Computed values

1. Ti2Nb3Cu2 intermetallic (I4/mmm, No. 139), (110) surface: r²SCAN work function 4.54 eV
2. LiSrAl2 intermetallic (Cmcm, No. 63), (010) surface: r2SCAN+rVV10 work function 2.17 eV
3. C2MoSc2Se (01-13) surface (P-3m1, No. 164): r²SCAN work function 4.17 eV
4. nickel indium oxide (Ni2InO4) (Fd-3m, No. 227), (100) surface: r²SCAN work function 5.32 eV